Calculated properties

Si4C in Imm2, As substituting for Si (site 2 of 5), 1 in 40 | HSE | substitution energy: 1.38 eV
Bi$_{2}$GaHfTa$_{2}$Zr$_{3}$ in Amm2 | DFT-LDA | atomic volume: 20.5 Å^3/atom
CSi$_{8}$Sn in R3m | PET-MAD-S 1.6 (machine-learned potential) | G$_{Hill}$: 48.03 GPa | aggregate Young's modulus Y (VRH): 122.0 GPa | Poisson's ratio (Voigt–Reuss–Hill average): 0.270 | Vickers hardness (empirical model): 7.252 GPa | isotropic aggregate V$_{P}$: 7.067 km/s | transverse sound velocity v$_{t}$ of the polycrystalline aggregate: 3.970 km/s
Mo$_{2}$Nb$_{3}$W in Imma, (001) slab, 13.6 Å film | r²SCAN | surface energy γ: 2.86 J/m^2
MoTa in P4/nmm, V$_\text{Mo}^{0}$ (14-fold site), 32-atom cell | HSE | mean density of states in a window of roughly ±0.4 eV centred on E$_{F}$: 0.662 states/eV per atom
CdFeGe2O6 in C2/c | r²SCAN | calculated density: 5.641 g/cm³ | mean nearest-neighbour (NN) spacing: 1.837 Å | lattice parameter a: 10.05 Å | length of lattice vector b: 9.191 Å | lattice parameter c: 5.342 Å | β (conventional cell): 102.2 °
HfSiTi in P$\bar{6}$2m | OFR2 | mean density of states in a window of roughly ±0.2 eV centred on E$_{F}$: 0.498 states/eV per atom
As$_{2}$HfNi$_{7}$ in I4/mmm, (100) slab, 5.6 Å film | GGA-PBEsol | electron work function: 4.50 eV
Mg$_{2}$SeTe in R3m, S$_\text{Se}$, 1 in 16 | PET-OMat-S (machine-learned potential) | substitution energy: -0.18 eV
LiCl, (110) film, about 12 Å thick, with Ag for the outermost Li | r²SCAN | theoretical E$_{g}$: 2.19 eV
FeIr$_{6}$Ta in Pmma | r²SCAN (remark: not the ground state) | net magnetization: 0.48 μB/atom
YCuAl in P-62m | PET-MAD-S 1.6 (machine-learned potential) | formation enthalpy: -0.50 eV per atom